Calculated properties

amorphous InGaZnO₄ with a low mass density of 5.53 g cm⁻³, O atom (bonded to 3 Ga; to 1 In and 3 Ga without the defect; 3.71 Å from the defect) at an O vacancy holding one H (charge +1; as H on metal; the missing O was bonded to 3 Ga and 1 Zn; nearest metals Ga at 2.1 Å, Zn at 2.2 Å, Ga at 2.4 Å, Ga at 2.5 Å and Ga at 3.1 Å) by LAK on r²SCAN geometries (remark: such values missed their lab check; a learned potential made the glass; the structure isn't a minimum in HSE06) → quadrupole coupling C_Q of ¹⁷O 4.37 MHz